Simulation summary

We ran DFT (r2SCAN) on a Ga atom (neighbours O at 1.81, 1.84 and 1.87 Å; H at 1.60 Å; nearest metal Ga at 3.04 Å; 1.6 Å from the defect) at an O vacancy holding two H (charge +2; as one H on metal and a hydroxyl; the missing O was bonded to 3 Ga; nearest metals Ga at 1.8 Å, Ga at 1.9 Å, Ga at 2.3 Å, Ga at 3.0 Å and Ga at 3.7 Å) in non-crystalline Ga<sub>2</sub>O<sub>3</sub> (remark: not checked against measurements; a learned potential made the glass; without the cell's charged background, about 0.2 eV higher per unit of positive charge; with the core hole its sign may differ) and found that its initial-state contribution to the Ga 1s binding energy shift from the average over Ga atoms in the defect-free film is 0.61 eV and its initial-state Ga 1s core-level binding energy shift relative to the same atom in the defect-free structure is 0.72 eV.

We ran PBE0-D3(BJ)/SMD//B3LYP-D4 on the aqueous oxidation of the Si-H bond of SiH3-H by H2O2 with HF (3 further explicit waters, etchant at 1 mol/L, its parts already together, one-step oxidation) (remark: this method missed its lab check; the change with temperature is unreliable) and found that its decadic logarithm of the Eyring–Polanyi rate per bond in s⁻¹ at 80 °C with the pre-formed etchant complex at 1 mol dm⁻³ is -6.9.

We ran DFT (r2SCAN) on nitrogen trapped by the silicon vacancy in Si<sub>2</sub>Ta [P6<sub>2</sub>22] (N next to 1 Si and 2 Ta) and found that its N LVM energy (lowest of 3 modes, fixed host) is 46 meV, its second-lowest of the three local vibrational mode energies of N (host atoms fixed) is 64 meV and its energy of the highest of the three local vibrational modes of N in a frozen host lattice is 80 meV.

We ran DFT (r2SCAN) on an O atom (bonded to 3 In; 2.71 Å from the defect) at an O vacancy holding one H (charge +1; as H on metal; the missing O was bonded to 3 In; nearest metals In at 2.1 Å, In at 2.3 Å, In at 2.5 Å, Zn at 3.4 Å and In at 3.5 Å) in non-crystalline In–Ga–Zn oxide with [In]:[Ga]:[Zn] = 5:1:6 (remark: not checked against measurements; a learned potential made the glass; without the cell's charged background, about 0.2 eV higher per unit of positive charge; with the core hole its sign may differ) and found that its initial-state contribution to the O 1s binding energy shift from the average over O atoms in the defect-free film is -0.44 eV and its initial-state O 1s core-level binding energy shift relative to the same atom in the defect-free structure is 0.20 eV.